Calculated properties

According to MACE-MPA-0 (machine-learned potential), Ir3 O8 Ru1 (space group No. 148) has a shear modulus (VRH average) of 118.5 GPa, an E_VRH of 309.3 GPa, an elastic stiffness constant C11 of 424.0 GPa, an elastic stiffness constant C12 of 184.3 GPa, an elastic stiffness constant C13 of 184.9 GPa and an elastic stiffness constant C33 of 424.2 GPa.
At the GGA-PBE level, As1 In3 P2 (space group No. 156) (remark: doubtful) shows an elastic stiffness constant C44 of 24.26 GPa, a Voigt-Reuss-Hill Poisson ratio ν_VRH of 0.303, an empirically predicted hardness HV of 3.767 GPa, a longitudinal wave velocity of the polycrystalline aggregate of 4.290 km/s, a S-wave velocity of the polycrystalline material of 2.279 km/s and a θD from elastic constants of 250.5 K.
At the r²SCAN level, Ga3 Hf3 Ti2 (space group No. 193) shows a mean atomic volume of 18.0 Å³/atom.
According to GGA-PBEsol, N4 Pb1 Si2 (space group No. 9) (in the GeSi2N4 lattice) has a mean nearest-neighbour distance of 1.744 Å and a mean distance between the lead site and the 4 closest atoms of 2.034 Å.
At the rev-vdW-DF2 level, Ge2SbGaS5 (space group P3m1) (remark: doubtful: the gap is so narrow that the bands may be inverted) shows a hole effective mass (harmonic mean over directions) of 0.467 m₀.
At the GGA-PBE level, Ge1 H2 Sn1 V2 (space group No. 25) shows a mean atomic volume of 12.0 Å³/atom.
At the r²SCAN level, Pb2 S1 Se1 (space group No. 166) shows a mean atomic volume of 27.8 Å³/atom.
At the GFN1-xTB (tight binding) level, Ge1 Si11 (space group No. 146) shows a mean atomic volume of 22.2 Å³/atom.
At the PBE+U level, Cr2 La1 O8 Sr3 (space group No. 38) shows a ΔEf of -2.98 eV/atom.
According to GGA-PBE, fluorite-type cobalt disilicide (biaxially strained by +0.8% in the (001) plane) has a D(E) averaged from about 0.2 eV below to about 0.2 eV above EF of 0.342 states/eV per atom and an average electron speed at the Fermi level of 7.438 10⁵ m/s.
According to GGA-PBE, C2 N3 Nb2 Ti3 (space group No. 160) has a D(E) averaged from about 0.2 eV below to about 0.2 eV above EF of 0.415 states/eV per atom.
According to GGA-PBEsol, Sr2ZrHfO6 (space group Amm2) has a mean atomic volume of 14.0 Å³/atom.